PBEsol + non-self-consistent spin-orbit coupling on rescaled r²SCAN geometries run on RuAl in Pm-3m, free-standing (100) nanofilm (thickness 1.04 nm), 7 atomic planes, both outermost planes Al, [011] transport at 300 K (remark: not checked against measurements) finished: width-normalized ballistic conductance at ΔE_F = -0.2 eV = 14.0 G₀/nm, width-normalized ballistic conductance at ΔE_F = -0.1 eV = 12.8 G₀/nm, width-normalized ballistic conductance at ΔE_F = +0.1 eV = 8.37 G₀/nm, width-normalized ballistic conductance at ΔE_F = +0.2 eV = 7.88 G₀/nm
PBEsol on rescaled r²SCAN geometries run on Rh in Fm-3m, free-standing (110) nanofilm (thickness 0.94 nm), at 300 K, for charge transport in the [001] direction in a slab of 7 atomic planes (remark: not checked against measurements; functionals differ widely on its moments) finished: width-normalized ballistic conductance at ΔE_F = -0.2 eV = 18.9 G₀/nm, width-normalized ballistic conductance at ΔE_F = -0.1 eV = 20.1 G₀/nm, width-normalized ballistic conductance at ΔE_F = +0.1 eV = 18.8 G₀/nm, width-normalized ballistic conductance at ΔE_F = +0.2 eV = 18.8 G₀/nm
PBEsol on rescaled r²SCAN geometries run on CuAl2 in I4/mcm, free-standing (110) nanofilm (thickness 1.84 nm), 17 atomic layers, Al termination on both faces, as-cut d_12 = 1.35 Å to the subsurface Al layer, ordered N overlayer on the top face, coverage 4.9 atoms nm⁻², T = 300 K, I ∥ [1-1-1] (remark: not checked against measurements) finished: width-normalized ballistic conductance = 12.7 G₀/nm, ballistic conductance per unit area = 0.533 ×10¹⁵ S/m², ballistic conductance per unit area relative to bulk = 0.543, CRTA conductivity divided by the bulk value at identical τ = 0.339, ballistic conductance ratio G/G_clean (same crystallographic direction) = 0.661
RPBE on rescaled r²SCAN geometries run on NiAl in Pm-3m, free-standing (110) nanofilm (thickness 3.04 nm), slab of 15 atomic layers, ordered H adlayer (8.6 atoms/nm²) on the top surface, 300 K, transport along [001] (remark: not checked against measurements) finished: width-normalized ballistic conductance = 32.6 G₀/nm, ballistic conductance per unit area = 0.816 ×10¹⁵ S/m², ballistic conductance per unit area relative to bulk = 0.845, CRTA conductivity divided by the bulk value at identical τ = 0.693, ballistic conductance ratio G/G_clean (same crystallographic direction) = 0.881
PBEsol on rescaled r²SCAN geometries run on CoSi2 in Fm-3m, free-standing (111) nanofilm (thickness 0.61 nm), 6 atomic planes, both sides ending in Si 0.77 Å above the adjacent Co plane as cut, ordered O overlayer adsorbed on the upper side at 8.2 atoms nm⁻², current in the [1-21] direction at 300 K (remark: not checked against measurements) finished: width-normalized ballistic conductance at ΔE_F = -0.2 eV = 4.94 G₀/nm, width-normalized ballistic conductance at ΔE_F = -0.1 eV = 6.80 G₀/nm, width-normalized ballistic conductance at ΔE_F = +0.1 eV = 6.36 G₀/nm, width-normalized ballistic conductance at ΔE_F = +0.2 eV = 5.74 G₀/nm
PBEsol + non-self-consistent spin-orbit coupling on rescaled r²SCAN geometries run on Ir in Fm-3m, free-standing (100) nanofilm (thickness 0.77 nm), slab of 4 atomic layers, ordered N adlayer (6.7 atoms/nm²) on the top surface, 300 K, transport along [011] (remark: not checked against measurements) finished: width-normalized ballistic conductance = 11.6 G₀/nm, ballistic conductance per unit area = 1.17 ×10¹⁵ S/m², ballistic conductance per unit area relative to bulk = 0.603, CRTA conductivity divided by the bulk value at identical τ = 0.353, ballistic conductance ratio G/G_clean (same crystallographic direction) = 0.627
r²SCAN run on Al in Fm-3m, free-standing (111) nanofilm (thickness 0.92 nm), at 300 K, for charge transport in the [10-1] direction in a slab of 4 atomic planes (remark: not checked against measurements) finished: width-normalized ballistic conductance = 15.7 G₀/nm, ballistic conductance per unit area = 1.32 ×10¹⁵ S/m², ballistic conductance per unit area relative to bulk = 0.964, CRTA conductivity divided by the bulk value at identical τ = 0.794
PBEsol on rescaled r²SCAN geometries run on NiSi2 in Fm-3m, free-standing (100) nanofilm (thickness 1.26 nm), 9 atomic planes, both outermost planes Si, [001] transport at 300 K (remark: not checked against measurements) finished: width-normalized ballistic conductance at ΔE_F = -0.2 eV = 12.3 G₀/nm, width-normalized ballistic conductance at ΔE_F = -0.1 eV = 12.3 G₀/nm, width-normalized ballistic conductance at ΔE_F = +0.1 eV = 11.9 G₀/nm, width-normalized ballistic conductance at ΔE_F = +0.2 eV = 11.6 G₀/nm
RPBE on rescaled r²SCAN geometries run on W in Im-3m, free-standing (100) nanofilm (thickness 1.11 nm), at 300 K, for charge transport in the [001] direction in a slab of 7 atomic planes (remark: not checked against measurements; the relaxation wasn't fully converged; functionals differ widely on its moments) finished: width-normalized ballistic conductance at ΔE_F = -0.2 eV = 10.8 G₀/nm, width-normalized ballistic conductance at ΔE_F = -0.1 eV = 11.9 G₀/nm, width-normalized ballistic conductance at ΔE_F = +0.1 eV = 14.3 G₀/nm, width-normalized ballistic conductance at ΔE_F = +0.2 eV = 14.2 G₀/nm
r²SCAN run on Mo in Im-3m, free-standing (100) nanofilm (thickness 3 nm), at 300 K, for charge transport in the [001] direction in a slab of 19 atomic planes (remark: not checked against measurements) finished: width-normalized ballistic conductance at ΔE_F = -0.2 eV = 32.8 G₀/nm, width-normalized ballistic conductance at ΔE_F = -0.1 eV = 29.1 G₀/nm, width-normalized ballistic conductance at ΔE_F = +0.1 eV = 31.7 G₀/nm, width-normalized ballistic conductance at ΔE_F = +0.2 eV = 35.3 G₀/nm
PBEsol on rescaled r²SCAN geometries run on WC in P-6m2, free-standing (0001) nanofilm (thickness 0.43 nm), 3 atomic planes, both outermost planes W, [11-20] transport at 300 K (remark: not checked against measurements; very sensitive to the Fermi level) finished: width-normalized ballistic conductance at ΔE_F = -0.2 eV = 3.49 G₀/nm, width-normalized ballistic conductance at ΔE_F = -0.1 eV = 3.09 G₀/nm, width-normalized ballistic conductance at ΔE_F = +0.1 eV = 5.40 G₀/nm, width-normalized ballistic conductance at ΔE_F = +0.2 eV = 6.66 G₀/nm
PBEsol on rescaled r²SCAN geometries run on MoP in P-6m2, free-standing (0001) nanofilm (thickness 1.11 nm), 7-atomic-layer slab, Mo termination on both surfaces, ordered O overlayer adsorbed on the upper one at a coverage of 5.5 atoms/nm², 300 K, current ∥ [1-100] (remark: not checked against measurements) finished: width-normalized ballistic conductance = 8.30 G₀/nm, ballistic conductance per unit area = 0.581 ×10¹⁵ S/m², ballistic conductance per unit area relative to bulk = 0.938, CRTA conductivity divided by the bulk value at identical τ = 0.422, ballistic conductance ratio G/G_clean (same crystallographic direction) = 0.835